reaction Ti(CH3CH(CH3)O)2* + H* → Ti(CH3CH(CH3)O)* + CH3CH(CH3)OH* on Si-terminated C49-TiSi2(021) (axes a < c < b) by harmonic transition-state theory on RPBE//rev-vdW-DF2 (remark: the surface itself rearranges; only an estimate, as no saddle converged) => log10 of the forward rate constant in s⁻¹ (200 °C, per site at unit coverages) 1.4, log10 of the forward rate constant in s⁻¹ (300 °C, per site at unit coverages) 3.7, log10 of the forward rate constant in s⁻¹ (400 °C, per site at unit coverages) 5.3
*CH3CH(CH2)OH → *CH3C(CH2)OH + *H over Mo(110) by harmonic transition-state theory on optB88-vdW//rev-vdW-DF2 (remark: the same calculation in rev-vdW-DF2 missed its lab check on barriers) => log10 of the forward rate constant in s⁻¹ (200 °C) 10.4, log10 of the forward rate constant in s⁻¹ (300 °C) 10.8, log10 of the forward rate constant in s⁻¹ (400 °C) 11.1, log10 of the backward rate constant in s⁻¹ (300 °C, per site at unit coverages) 5.6
decomposition of chemisorbed or physisorbed SiCl2I to surface-bound SiCl2 and I on Co/Si-terminated CoSi(100) by harmonic transition-state theory on r2SCAN+rVV10//rev-vdW-DF2 (remark: the same calculation in rev-vdW-DF2 missed its lab check on barriers; the slab's lower magnetic state isn't used) => log10 of the forward rate constant in s⁻¹ (200 °C) 11.2, log10 of the forward rate constant in s⁻¹ (300 °C) 11.4, log10 of the forward rate constant in s⁻¹ (400 °C) 11.6, log10 of the backward rate constant in s⁻¹ (300 °C, per site at unit coverages) 10.7
the reaction HI* + O* → OH* + I* on Ru(0001) by harmonic transition-state theory on r2SCAN+rVV10//rev-vdW-DF2 (remark: the same calculation in rev-vdW-DF2 missed its lab check on barriers) => log10 of the forward rate constant in s⁻¹ (200 °C, per site at unit coverages) 12.1, log10 of the forward rate constant in s⁻¹ (300 °C, per site at unit coverages) 12.1, log10 of the forward rate constant in s⁻¹ (400 °C, per site at unit coverages) 12.1, log10 of the backward rate constant in s⁻¹ (300 °C, per site at unit coverages) -2.5
surface reaction CH2C(O)CHC(CH2)O_ads → CH2C(O)CHC(CH)O_ads + H_ads on Rh(111) with 4.0 × 10¹⁴ cm⁻² of preadsorbed N, 1.01 nm² cell by harmonic transition-state theory on RPBE//rev-vdW-DF2 => log10 of the forward rate constant in s⁻¹ (200 °C) 3.2, log10 of the forward rate constant in s⁻¹ (300 °C) 5.1, log10 of the forward rate constant in s⁻¹ (400 °C) 6.4, log10 of the backward rate constant in s⁻¹ (300 °C, per site at unit coverages) 9.9
loss of one H atom from adsorbed CH3C(CH)NH to the surface, forming CH3C(CH)N* and H*, on Si-terminated CoSi2(111) by harmonic transition-state theory on RPBE//rev-vdW-DF2 => log10 of the forward rate constant in s⁻¹ (200 °C) 0.3, log10 of the forward rate constant in s⁻¹ (300 °C) 2.5, log10 of the forward rate constant in s⁻¹ (400 °C) 4.0, log10 of the backward rate constant in s⁻¹ (300 °C, per site at unit coverages) 5.5
reaction Ru(Me-amd)2* + H* → Ru(Me-amd)* + HMe-amd* on Ru/Si-terminated CsCl-type RuSi(110), HMe-amd: N,N'-dimethylacetamidine, Me-amd: N,N'-dimethylacetamidinate by harmonic transition-state theory on optB88-vdW//rev-vdW-DF2 (remark: the same calculation in rev-vdW-DF2 missed its lab check on barriers; the barrier may be far too high, as the path may not begin at the reactant's lowest pose; DFT didn't follow the whole path) => log10 of the forward rate constant in s⁻¹ (200 °C, per site at unit coverages) -10.0, log10 of the forward rate constant in s⁻¹ (300 °C, per site at unit coverages) -6.1, log10 of the forward rate constant in s⁻¹ (400 °C, per site at unit coverages) -3.4, log10 of the backward rate constant in s⁻¹ (300 °C, per site at unit coverages) 0.8
cleavage of iodine from surface-bound SiCl3I, with SiCl3 and I both staying adsorbed, on tetragonal WSi2(112) terminated by silicon by harmonic transition-state theory on rev-vdW-DF2 (remark: this method missed its lab check on barriers) => log10 of the forward rate constant in s⁻¹ (200 °C) 9.1, log10 of the forward rate constant in s⁻¹ (300 °C) 9.7, log10 of the forward rate constant in s⁻¹ (400 °C) 10.1, log10 of the backward rate constant in s⁻¹ (300 °C, per site at unit coverages) -4.8, log10 of the reaction probability per collision from the gas (300 °C) -2.8
the reaction Al(C2H5)3Cl* + ScCl2* → Al(C2H5)2Cl* + Sc(C2H5)Cl2* on Al/Sc-terminated Al3Sc(111) by harmonic transition-state theory on rev-vdW-DF2 (remark: this method missed its lab check on barriers; the saddle is only one stage's, and another may be higher; DFT didn't follow the whole path) => log10 of the forward rate constant in s⁻¹ (200 °C, per site at unit coverages) 10.3, log10 of the forward rate constant in s⁻¹ (300 °C, per site at unit coverages) 10.6, log10 of the forward rate constant in s⁻¹ (400 °C, per site at unit coverages) 10.9, log10 of the backward rate constant in s⁻¹ (300 °C, per site at unit coverages) 3.5
the reaction MoOBr3* → MoBr3* + O* on Si-terminated Mo3Si(110) by harmonic transition-state theory on RPBE//rev-vdW-DF2 => log10 of the forward rate constant in s⁻¹ (200 °C) 5.7, log10 of the forward rate constant in s⁻¹ (300 °C) 7.0, log10 of the forward rate constant in s⁻¹ (400 °C) 8.0, log10 of the backward rate constant in s⁻¹ (300 °C, per site at unit coverages) 3.9
the reaction CHC* → C2* + H* on Cu(111) by harmonic transition-state theory on r2SCAN+rVV10//rev-vdW-DF2 (remark: the same calculation in rev-vdW-DF2 missed its lab check on barriers) => log10 of the forward rate constant in s⁻¹ (200 °C) -0.6, log10 of the forward rate constant in s⁻¹ (300 °C) 1.8, log10 of the forward rate constant in s⁻¹ (400 °C) 3.5, log10 of the backward rate constant in s⁻¹ (300 °C, per site at unit coverages) 5.0
the reaction CH3NH* → CH2NH* + H* on Al-terminated γ-TiAl(110) by harmonic transition-state theory on optB88-vdW//rev-vdW-DF2 (remark: the same calculation in rev-vdW-DF2 missed its lab check on barriers) => log10 of the forward rate constant in s⁻¹ (200 °C) -1.3, log10 of the forward rate constant in s⁻¹ (300 °C) 1.1, log10 of the forward rate constant in s⁻¹ (400 °C) 2.9, log10 of the backward rate constant in s⁻¹ (300 °C, per site at unit coverages) 3.6
surface reaction SiCl3F(a) → SiCl2F(a) + Cl(a) on the Si termination of hexagonal MoSi2(10-11) by harmonic transition-state theory on rev-vdW-DF2 (remark: this method missed its lab check on barriers) => log10 of the forward rate constant in s⁻¹ (200 °C) 3.7, log10 of the forward rate constant in s⁻¹ (300 °C) 5.2, log10 of the forward rate constant in s⁻¹ (400 °C) 6.2, log10 of the backward rate constant in s⁻¹ (300 °C, per site at unit coverages) -1.8, log10 of the reaction probability per collision from the gas (300 °C) -7.7
the reaction CH2CHCCH2* + O* → CH2CHCCH* + OH* on Ir(211) by harmonic transition-state theory on optB88-vdW//rev-vdW-DF2 (remark: the same calculation in rev-vdW-DF2 missed its lab check on barriers; a much lower path may exist) => log10 of the forward rate constant in s⁻¹ (200 °C, per site at unit coverages) -4.8, log10 of the forward rate constant in s⁻¹ (300 °C, per site at unit coverages) -1.7, log10 of the forward rate constant in s⁻¹ (400 °C, per site at unit coverages) 0.4, log10 of the backward rate constant in s⁻¹ (300 °C, per site at unit coverages) -2.4
C2H2* + O* -> CHC* + OH* on W (110) by harmonic transition-state theory on optB88-vdW//rev-vdW-DF2 (remark: the same calculation in rev-vdW-DF2 missed its lab check on barriers) => log10 of the forward rate constant in s⁻¹ (200 °C, per site at unit coverages) -6.5, log10 of the forward rate constant in s⁻¹ (300 °C, per site at unit coverages) -3.0, log10 of the forward rate constant in s⁻¹ (400 °C, per site at unit coverages) -0.6, log10 of the backward rate constant in s⁻¹ (300 °C, per site at unit coverages) 8.1
surface reaction SiI3N(CH3)2(a) → SiI2N(CH3)2(a) + I(a) on the Si termination of TiSi(210) (unit cell axes b < c < a) by harmonic transition-state theory on optB88-vdW//rev-vdW-DF2 (remark: the same calculation in rev-vdW-DF2 missed its lab check on barriers) => log10 of the forward rate constant in s⁻¹ (200 °C) 12.1, log10 of the forward rate constant in s⁻¹ (300 °C) 12.2, log10 of the forward rate constant in s⁻¹ (400 °C) 12.3, log10 of the backward rate constant in s⁻¹ (300 °C, per site at unit coverages) -3.4, log10 of the reaction probability per collision from the gas (300 °C) 0.0